DFT results

At the optB86b-vdW level, parallel-stacked bilayer H-MoTe2 sliding from AbA BcB to AbA CaC (under a vertical pressure of 1 GPa, sites lettered from the bottom, anions in capitals) (remark: the same calculation in r2SCAN+rVV10 missed its lab check; sensitive to the choice of valence shells) shows a Frenkel–Kontorova width of a shear-type domain wall of 2.74 nm.
According to RPBE//rev-vdW-DF2, an adlayer of atomic Si on Si-terminated IrSi(011) (axes b < a < c) (1.57 nm² cell) (remark: not checked against measurements) has a ΔE_f per adsorbate at 0.6 nm^-2 vs. SiH4(g) and H2(g), mean of -0.51 eV, a ΔE_f per adsorbate at 2.5 nm^-2 vs. SiH4(g) and H2(g), mean of -0.46 eV, a ΔE_f per adsorbate at 7.6 nm^-2 vs. SiH4(g) and H2(g), mean of -0.28 eV, a ΔE_f per adsorbate at 10.2 nm^-2 vs. SiH4(g) and H2(g), mean of -0.19 eV, a ΔE_f per adsorbate at 12.7 nm^-2 vs. SiH4(g) and H2(g), mean of -0.13 eV and a ΔE_f per adsorbate at 16.5 nm^-2 vs. SiH4(g) and H2(g), mean of -0.03 eV.
According to ωB97M-V//r²SCAN+rVV10, the reaction O-H* + Ta(NtBu)(NEt2)3 → O-Ta(NtBu)(NEt2)2* + HNEt2 (first ligand exchange) on hydroxylated monoclinic HfO2(-111), with 2.3 terminal OH and 2.3 bridging OH per nm² (1.31 nm² cell) (remark: r2SCAN+rVV10 missed its lab check on barriers) has an activation energy with respect to the adsorbed reactant of 0.34 eV, a ΔE‡ measured from the infinitely separated reactants of -1.65 eV, an energy barrier of the reverse surface reaction, from adsorbed products of 0.28 eV and an E_a,overall incl. desorption (largest energy increase from any state to a later one) of 1.34 eV.
At the HSE06 hybrid DFT level, a P substitutional on Zr (P(Zr)) in t-O2Zr shows a r_min(P–O), charge state q = +1 of 1.57 Å, an off-center distance of the P dopant, charge state +1 of 0.00 Å, a r_min(P–O), charge state q = -1 of 1.62 Å and an off-center distance of the P dopant, charge state -1 of 0.69 Å.
According to binary-encounter-Bethe (BEB) theory on Hartree-Fock orbitals with an ωB97M-V threshold, gaseous GaMe2(SiH3) (name: dimethyl(silyl)gallium) (remark: not checked against measurements) has a total electron ionization cross section at 10 eV of 0.175 Å², a total electron ionization cross section at 12 eV of 0.736 Å², a total electron ionization cross section at 15 eV of 2.12 Å², a total electron ionization cross section at 20 eV of 5.49 Å², a total electron ionization cross section at 30 eV of 9.91 Å² and a total electron ionization cross section at 50 eV of 13.1 Å².
At the r²SCAN+rVV10 level, the reaction O-H* + SnMe(NMe2)3 → O-SnMe(NMe2)2* + HNMe2 (first ligand exchange) on hydroxylated wurtzite ZnO(0001), with 5.6 bridging OH per nm² (1.08 nm² cell) (remark: not checked against measurements; the polar slab has an unscreened field) shows a precursor-state adsorption energy before reaction (negative = bound) of -2.08 eV, a reaction energy ΔE, separated reactants → separated products of -1.78 eV, an energy of reaction from isolated reactants to adsorbed products, before any product desorbs of -2.31 eV and a desorption energy of the gaseous product of 0.53 eV.
According to CCSD(T)//ωB97X-D3(BJ), gaseous InH2(NHtBu) (name: (tert-butylamido)dihydridoindium) (remark: not checked against measurements) has a vertical ionization potential of 8.31 eV, an adiabatic ionization potential of 7.75 eV, an adiabatic electron affinity of 0.41 eV and a vertical electron detachment energy of the anion of 1.11 eV.
At the PBE0-D3(BJ)/SMD//B3LYP-D4 level, the aqueous cleavage of the Si-N bond of Si(OH)3-NH2 (a cluster model of silicon nitride) by water (helped by NH4⁺) (3 further explicit waters, etchant at 1 mol/L, associative path) (remark: this method missed its lab check) shows a G(reactant complex) − G(separated reactants) at 25 °C of 14.2 kJ mol⁻¹, a Gibbs free energy of the first transition state (Si-O bond formation and H transfer) relative to the separated reactants at 25 °C of 32.0 kJ mol⁻¹, a Gibbs free energy of the first intermediate (adduct) relative to the separated reactants at 25 °C of 28.1 kJ mol⁻¹, a Gibbs free energy of TS2 (2 H transfers) relative to the separated reactants at 25 °C of 23.0 kJ mol⁻¹, a Gibbs free energy of the second intermediate (adduct) relative to the separated reactants at 25 °C of -3.8 kJ mol⁻¹ and a Gibbs free energy change from the isolated reactants to transition state 3 (silicon–nitrogen bond scission) at 25 °C of 10.2 kJ mol⁻¹.
According to r²SCAN+rVV10, Cl-adsorbed Cu(110) (θ = 16.7 Cl/nm², initially adsorbate-free surface) (0.72 nm² cell) (remark: a rebuilt layer, which a real surface needn't reach; from a provisional projection) has a back-bond strength as mean ICOHP before modification, Cu–Cu bonds that stay intact at surface Cu bonding to 1 added Cl of -0.83 eV and a mean ICOHP per intact Cu–Cu back bond in the modified surface, surface Cu carrying 1 added Cl of -0.84 eV.
At the DFT (PBEsol) level, Mg-Ta co-doped wurtzite GaN with 33.3% Mg and 16.7% Ta on the cation sites (stress-free, one quasi-random Ga24Mg16Ta8N48 cell) (remark: not checked against measurements) shows a thickness-mode electromechanical coupling coefficient kt² of 12.4 %.
At the r²SCAN+rVV10 level, the reaction O-H* + Ru(cymene)(chd) → O-Ru(cymene)(chd·H)* (Ru(cymene)(chd) = (1,3-cyclohexadiene)(p-cymene)ruthenium) on amorphous TiO2 with 4.1 OH per nm² (1.46 nm² cell) (remark: one patch of a glass that a learned potential made) shows a newly formed H-C bond length in the product of 1.09 Å and a newly formed Ru-O bond length in the product of 2.04 Å.
According to RPBE//rev-vdW-DF2, H loss from adsorbed HCOOH to give HCOO* and H* on Mo(110) after preadsorption of 2.3 C5H5 per nm² (1.75 nm² cell) (remark: not checked against measurements) has a reaction energy for separately adsorbed reactants and products of -1.18 eV.
At the LAK on r²SCAN geometries level, an In atom (bonded to 5 O at 2.05 to 2.39 Å) in amorphous InGaZnO4 generated with a cooling rate of 270 K/ps (defect-free, quenched sample 2) (remark: such values missed their lab check, which had only other elements; a learned potential made the glass) shows a quadrupole coupling constant C_Q of ¹¹⁵In of -248 MHz.
At the HSE06 on r²SCAN geometries level, a Ga atom (neighbours O at 1.87, 1.97, 2.03 and 2.10 Å; H at 1.55 Å; nearest metal Ga at 2.78 Å; 1.55 Å from the defect) at interstitial H (charge -1; as H on metal; nearest metals Ga at 1.5 Å, Ga at 2.2 Å, Ga at 2.8 Å, Ga at 3.1 Å and Ga at 3.7 Å) in amorphous In-Ga-O with In:Ga = 1:2 (remark: such values missed their lab check; a learned potential made the glass; usually not the lowest form at this charge; includes a lasting rearrangement of the glass) shows a ⁷¹Ga quadrupole coupling C_Q (eQV_zz/h) of -30.4 MHz and a η (EFG) of 0.23.
At the r²SCAN+rVV10 level, one Cu atom on free-standing pristine monolayer h-BN, at 4% biaxial tension (where it lands, in a periodic sheet of 72 atoms) shows a highest occupied eigenvalue aligned to the electrostatic vacuum potential on the atom's side of -4.18 eV and a LUMO energy relative to the vacuum level on the atom's side of -2.60 eV.
According to r2SCAN meta-GGA, Cr diffusing interstitially in 3C-CSi (space group F-43m, #216) (path: the lowest for long-range travel, charge +1) (remark: not checked against measurements) has an E_mig of 3.00 eV, a volume of migration, defined as +∂E_m/∂p of 4.0 Å3, a ∂E_m/∂ε_biax in the (001) plane, tensile strain positive of -76 meV/%, a smallest signed change in migration barrier per unit tensile strain over all orientations, uniaxial stress along [110] of -97 meV/% and a max. dE_m/dε over orientations (uniaxial stress ∥ [110], tensile ε > 0) of 16 meV/%.